{"formula": "NbWC₂", "sg": "Amm2", "xc": "MS-PBEl", "remark": "doubtful: it includes the strain energy of another functional's geometry", "E_f [eV atom⁻¹]": -0.11}
{"formula": "MgPb3Sn2Te6", "sg": "C2/m", "case": "at 2 GPa", "xc": "r2SCAN+rVV10", "volume [Å³/atom]": 30.8}
{"formula": "Ga₂SiS", "sg": "I4̄2d", "xc": "r2SCAN+D4", "remark": "doubtful", "electron effective mass m* [m_e]": 0.45}
{"formula": "In₅NSb₄", "sg": "I4̄", "xc": "PBEsol", "incompressibility [GPa]": 53}
{"formula": "Mg2CuAlSe4", "sg": "I-42m", "case": "-3% biaxial strain in the (100) plane", "xc": "DD-r2SCANH", "calculated band gap E_g [eV]": 3.33}
{"formula": "orthorhombic SiS2", "sg": "Ibam", "case": "-1.5% uniaxial strain along [100]", "xc": "r2SCAN+D3(BJ)", "calculated minimum direct band gap [eV]": 3.519}
{"formula": "Pt2AgAu", "sg": "P2/m", "case": "-1% biaxial strain in the (001) plane", "xc": "HSE06", "DOS within ~0.2 eV of E_F [states/eV per atom]": 0.333, "mean Fermi velocity ⟨v_F⟩ [10⁵ m/s]": 8.999, "energy difference ΔE with respect to the unstrained lattice [meV/atom]": 3.673, "mean in-plane stress σ_∥ (positive = tensile) [GPa]": -3.944}
{"formula": "HgZn₂AgMg₂", "sg": "C2/m", "xc": "PBEsol", "volume [Å³/atom]": 17.9}